Computed values

Q: What does DFT-r2SCAN give for Pt3La3Ca (R-3)?
A: The asymmetry parameter of the electric field gradient at La is 0.78.

Task: estimate the DFT-r2SCAN result for Ir-193 Moessbauer spectrometry of Ga4PdIr2Sr (R-3m).
Answer: Ir quadrupole splitting 0.27 mm/s, electric field gradient Vzz at Ir 1.76 ×10²¹ V/m² and asymmetry parameter of the electric field gradient at Ir 0.00

Q: What does DFT-r2SCAN give for Na3YC3O9 (Ama2) (at 300 K)?
A: The four-phonon percentage of the total scattering rate of heat-carrying phonons is 9 and the percentage of lattice thermal conductivity from wave-like tunnelling is 36.

Q: What does DFT-r2SCAN give for the 193Ir Mössbauer spectrum of IrZn3 (I4/mmm)?
A: The Ir quadrupole splitting is -0.48 mm/s, the electric field gradient Vzz at Ir is -3.12 ×10²¹ V/m² and the asymmetry parameter of the electric field gradient at Ir is 0.00.

Q: What does r2SCAN with HSE06 band edges give for Mg on Sc's site in Sc2(SeO3)3 (P63/m) (in the growth that favours it most) (remark: further charges may be stable)?
A: The E_form (EF at midgap) is 0.13 eV.

Task: estimate the r2SCAN with HSE06 band edges result for Ba substituting for K in ZrK2Si3O9 (P6_3/m) (in the growth that favours it most) (remark: further charges may be stable).
Answer: defect formation energy at the valence band maximum (q = 0) 0.93 eV

Q: What does r2SCAN + spin-orbit coupling give for CrMn2CoN (P4/mmm)?
A: The MAE per unit volume is -0.11 MJ/m³ and the MAE is -0.011 meV per magnetic atom.

Q: What does r2SCAN + spin-orbit coupling give for GaPtNi6 (P-6m2)?
A: The MAE per unit volume is -0.89 MJ/m³ and the MAE is -0.073 meV per magnetic atom.

Q: What does DFT-r2SCAN give for rhombohedral USrO4?
A: The hole polaron effective mass is 3.2 m₀.

Q: What does r2SCAN + spin-orbit coupling give for Ni5Co (Amm2)?
A: The MAE per unit volume is 0.0083 MJ/m³ and the MAE is 0.0005 meV per magnetic atom.

Q: What does DFT-r2SCAN give for Au-197 Moessbauer spectrometry of Zn5Au2Pd2 (P-1)?
A: The Au quadrupole splitting is -0.70 mm/s, the electric field gradient Vzz at Au is -6.43 ×10²¹ V/m² and the asymmetry parameter of the electric field gradient at Au is 0.42.

Q: What does r2SCAN + spin-orbit coupling give for Cr2N (Pbcn)?
A: The MAE per unit volume is 0.11 MJ/m³ and the MAE is 0.010 meV per magnetic atom.

Q: What does DFT-HSE06 give for a Mo self-interstitial in 3R-MoTe2 (remark: further charges may be stable)?
A: The charge-state transition level (2+/1+) referenced to the VBM is 0.46 eV and the charge-state transition level (2+/1+) under the CBM is 0.78 eV.

Q: What does DFT-r2SCAN give for Y2C3N6 (R-3c) (at 300 K)?
A: The four-phonon percentage of the total scattering rate of heat-carrying phonons is 8 and the percentage of lattice thermal conductivity from wave-like tunnelling is 6.

Q: What does DFT-r2SCAN give for Zn5IrZr6 (Cmmm)?
A: The electric field gradient Vzz at Ir is 5.28 ×10²¹ V/m², the asymmetry parameter of the electric field gradient at Ir is 0.99, the magnitude of e²qQ/h at the Ir site is 104 MHz and the position of the highest-frequency peak in the iridium NQR spectrum is 60.0 MHz.

Q: What does HSE06 + spin-orbit coupling give for conduction electrons in AuSr2P (P2_1/m)?
A: The largest ratio of power factor to scattering time at 300 K with a thermopower of at least 100 μV/K in magnitude is 7.9 ×10¹⁰ W/(m K² s).

Task: estimate the r2SCAN+rVV10 result for PtSe2F (P-1).
Answer: one-dimensional r.m.s. amplitude of vibration of platinum atoms at 298 K 0.082 angstrom, one-dimensional r.m.s. amplitude of vibration of selenium atoms at 298 K 0.090 angstrom and one-dimensional r.m.s. amplitude of vibration of fluorine atoms at 298 K 0.143 angstrom

As measured, NiP2 (C2/c) has an optical gap of 0.73 eV (298 K).
Task: estimate the G0W0 from HSE06 result for monoclinic NiP2 (on the r2SCAN structure).
Answer: calculated bandgap energy 0.97 eV

Q: What does r2SCAN + spin-orbit coupling give for Cs3BAs2 (C2/c)?
A: The ni(900 K) is 2.2e+15 cm⁻³.

Q: What does r2SCAN + spin-orbit coupling give for Pb2MnI6 (P-31m)?
A: The m_orb(Mn) for M ∥ c is 0.027 μB and the orbital magnetic moment of manganese with spins along [1 −1 0] is 0.028 μB.

Q: What does DFT-r2SCAN give for Fe2La2P2N (C2/m) (remark: With all its spins parallel, the crystal lies 58 meV per spin above this order in r2SCAN, which is far less than in the model. So its spins don't follow the model, and none of these values can be relied on)?
A: The ΘCW is -296 K.

Q: What does DFT-HSE06 give for Ti substituting for W in tungstenite (WS2) (P6_3/mmc) (remark: this method failed its lab check on such levels)?
A: The charge-state transition level (0/1-) referenced to the VBM is 0.24 eV.

Task: estimate the r2SCAN with HSE06 band edges result for O on F's site in tetragonal YOF (P4/nmm) (in the growth that favours it most).
Answer: defect formation energy at the valence band maximum (q = 0) 1.07 eV and defect formation energy at the valence band maximum (q = -1) 2.47 eV

Q: What does r2SCAN with HSE06 band edges give for S substituting for N in Sc5YN6 (C2/m) (site 4i at 0.26 0 0.74, in the growth that favours it most) (remark: further charges may be stable)?
A: The E_form (EF at midgap) is 0.88 eV.